Mn$_{2}$Fe$_{3}$Al$_{3}$ (#71) / r2SCAN / magnetization M 0.00 μB per atom
Sc$_{4}$C$_{3}$(110) [I$\bar{4}$3d] with an Au(110) [Fm$\bar{3}$m] overlayer / r2SCAN+rVV10 (remark: this method failed a lab check: work of separation) / W$_{sep}$ 3.24 J m-2
YNiSb(110) [F$\bar{4}$3m] with a Pt(100) [Fm$\bar{3}$m] overlayer, coincidence cell 3 / r2SCAN+rVV10 (remark: this method failed a lab check: work of separation) / W$_{sep}$ 3.62 J m-2
BaS(100) [Fm$\bar{3}$m] with a ZrO$_{2}$(001) [P4$_{2}$/nmc] overlayer / r2SCAN+rVV10 / W$_{sep}$ 0.764 J m-2 / minimum atom–atom distance between film and substrate 2.47 angstrom / interface dipole potential step ΔV 1.75 eV
TaGe$_{2}$ (#180) / r2SCAN+rVV10 / magnetization M 0.00 μB per atom
CaWO$_{4}$(001) [I4$_{1}$/a] with a GeSe(001) [Pnma] overlayer / r2SCAN+rVV10 / W$_{sep}$ 0.266 J m-2 / minimum atom–atom distance between film and substrate 2.95 angstrom / interface dipole potential step ΔV -0.315 eV
GaP(111)B [F$\bar{4}$3m] with a PrH$_{2}$(111) [Fm$\bar{3}$m] overlayer / r2SCAN+rVV10 / minimum atom–atom distance between film and substrate 3.04 angstrom / interface dipole potential step ΔV -2.55 eV
La$_{2}$(CN$_{2}$)$_{3}$ (#12) / HSE06 / calculated band gap E$_{g}$ 3.80 eV
GaSb(110) [F$\bar{4}$3m] with a MgPd(110) [Pm$\bar{3}$m] overlayer / r2SCAN+rVV10 (remark: this method failed a lab check: work of separation) / W$_{sep}$ 1.42 J m-2
MoTe$_{2}$(0001) [P6$_{3}$/mmc] with a PbTe(111) [Fm$\bar{3}$m] overlayer / r2SCAN+rVV10 / W$_{sep}$ 0.292 J m-2 / minimum atom–atom distance between film and substrate 3.42 angstrom / interface dipole potential step ΔV -0.0307 eV
CaF$_{2}$(110) [Fm$\bar{3}$m] with a GeSe(001) [Pnma] overlayer, coincidence cell 2 / r2SCAN+rVV10 / W$_{sep}$ 0.297 J m-2 / minimum atom–atom distance between film and substrate 2.98 angstrom / interface dipole potential step ΔV 0.682 eV
bilayer Nb3Cl8 / r2SCAN+rVV10 / work of separation W$_{sep}$ 0.231 J m-2 / shear stiffness 12.3 GPa/nm / interlayer gap d$_{gap}$ (nucleus to nucleus) 2.95 angstrom